{"formula": "chalcopyrite AgGaSe2", "xc": "r2SCAN+rVV10", "density-of-states mass of the electrons [mₑ]": 0.10, "electron mass in the lightest direction [mₑ]": 0.10, "electron mass in the heaviest direction [mₑ]": 0.11, "electrons' distance to the next band at their edge [eV]": 1.84, "density-of-states mass of the holes [mₑ]": 0.64, "hole mass in the lightest direction [mₑ]": 0.32}
{"formula": "Cu2MgSnS4", "sg": "I-4", "xc": "r2SCAN", "energy of formation [eV per atom]": -0.74}
{"formula": "AgYS2", "sg": "R-3m", "xc": "r2SCAN", "remark": "without LO-TO splitting", "top optical phonon [cm⁻¹]": 277}
{"formula": "LaBiTe", "sg": "P4/nmm", "xc": "r2SCAN+rVV10", "density [g/cm³]": 8.09, "energy above competing phases [meV/atom]": -93, "cohesive energy [eV/atom]": 4.53, "states at Fermi level [per eV per atom]": 0.14}
{"formula": "PdPtCuGa", "sg": "P4/nmm", "xc": "r2SCAN", "resistivity at 300 K of a square wire 8 nm wide in r2SCAN [μΩ cm]": 18.6}
{"formula": "Tl2Pb2O3", "sg": "I2_13", "xc": "r2SCAN, averaged at 300 K", "mean hole mass [mₑ]": 1.00}
{"formula": "La3InI3", "sg": "Pm-3m", "xc": "phonons alone in r2SCAN, at 300 K", "mean free path of electrons at 300 K in r2SCAN [nm]": 14.7}
{"formula": "BePdF4", "sg": "I-4", "xc": "r2SCAN", "net moment [μB per atom]": 0.00}
{"formula": "Zr(SO4)2", "sg": "P-3m1", "xc": "PBEsol", "net moment [μB per atom]": 0.00}
{"formula": "Rb2Zn4As3H", "sg": "P-3m1", "xc": "r2SCAN+D3", "volume [Å³ per atom]": 22.8}
{"formula": "cubic CsPbCl3", "sg": "Pm-3m", "xc": "DD-r2SCANH with spin-orbit coupling", "excess of the least direct gap over the band gap by DD-r2SCANH [eV]": 0.00}
{"formula": "CaAgCl3", "sg": "R-3c", "xc": "HSE06", "calculated least direct gap [eV]": 4.96}
{"formula": "NaCaPt2P2", "sg": "Imm2", "xc": "PBE", "energy of formation [eV per atom]": -0.85}
{"formula": "NaBi2InO6", "sg": "R3", "case": "temperature: 300", "xc": "r2SCAN", "lattice thermal conductivity in its best direction at 300 K by the Boltzmann equation in r2SCAN [W/(m K)]": 1.77, "mean lattice thermal conductivity with one isotope of each element at 300 K by the Boltzmann equation in r2SCAN [W/(m K)]": 1.67, "share of the heat-carrying phonons' scattering that is by four-phonon collisions at 300 K by the Boltzmann equation in r2SCAN [%]": 10, "free path beyond which half of the heat is carried at 300 K by the Boltzmann equation in r2SCAN [nm]": 34.5}
{"formula": "cubic perovskite SrGeO3", "xc": "r2SCAN", "density-of-states mass of the electrons [mₑ]": 0.18, "electron mass in the lightest direction [mₑ]": 0.19, "electron mass in the heaviest direction [mₑ]": 0.19, "density-of-states mass of the holes [mₑ]": 4.75, "hole mass in the lightest direction [mₑ]": 1.72, "hole mass in the heaviest direction [mₑ]": 1.72}
{"formula": "Sr3Mg3CuHg2", "sg": "P-62m", "xc": "PBEsol, Reuss's bound at 300 K", "Reuss bulk modulus at 300 K by PBEsol [GPa]": 32.1}
{"formula": "RbPd4H3", "sg": "P4/mmm", "xc": "PBEsol", "energy of formation [eV per atom]": 0.09}
{"formula": "Mg3ZnO4", "sg": "I4/mmm", "xc": "a calculation of effective masses (r2SCAN on HSE06's structure, without spin-orbit coupling)", "remark": "or more", "hole mass in the heaviest direction [mₑ]": 50}
{"formula": "YOBr", "sg": "R-3m", "xc": "r2SCAN+rVV10", "net moment [μB per atom]": 0.00}
{"formula": "ZrAu2Zn", "sg": "Fm-3m", "xc": "PBE", "energy of formation [eV per atom]": -0.49}
{"formula": "SnSbSF3", "sg": "P1", "xc": "r2SCAN", "volume [Å³ per atom]": 20.9}
{"formula": "3R-Ta2CS2", "sg": "R-3m", "xc": "r2SCAN+rVV10", "depth of a free layer's highest filled level below the vacuum's [eV]": 5.58, "step in the vacuum level across a free layer [eV]": 0.00, "calculated excess of a free layer's band gap over the crystal's [eV]": 0.00, "net moment of a free layer [μB per nm²]": 0, "exfoliation energy [meV/Å²]": 25.4}
{"formula": "thenardite-type Cd2SiO4", "xc": "r2SCAN", "static permittivity": 10.8}
{"formula": "Na2VBr2Cl2", "sg": "Cmmm", "xc": "r2SCAN+U+rVV10", "mean electron mass [electron masses]": 3.80}